Computed values

formula & symmetry & theory & result \\
\hline
Ni$_{17}$Ba$_2$ & R-3m & r2SCAN meta-GGA & shear modulus 63 GPa; Young's modulus 162 GPa \\
Ba$_2$SrCa$_2$B$_3$O$_9$Cl & C222$_1$ & r2SCAN meta-GGA & volume 14.9 Å³/atom \\